{"compound": "high-temperature monoclinic bismuth orthophosphate", "method": "r2SCAN meta-GGA", "elongation of the equilibrium crystal shape": 1.04, "flatness of the Wulff polyhedron": 1.16, "dominant facet family's share of the equilibrium crystal shape (ECS) area [%]": 37, "average surface energy γ_avg of the Wulff particle [J m-2]": 0.49, "formation energy at a particle size of 5 nm [eV/atom]": -2.029, "ECS sphericity": 0.80}